Calculated properties

With ωB97X-D3(BJ), we obtain for the activated complex in the gas-phase protolytic reaction between Ti(CH3O)2Br2 and CH3OH that yields Ti(CH3O)3Br and HBr (along the singlet reaction coordinate) a breaking Ti–Br bond length of 3.54 Å, a Mayer bond order (MBO) of the Ti–Br bond being broken of 0.15, a breaking H–O bond length of 1.23 Å, a Mayer bond order (MBO) of the H–O bond being broken of 0.39, a Ti-O distance (forming bond) of 1.91 Å and a Mayer bond index for the forming Ti-O bond of 0.69.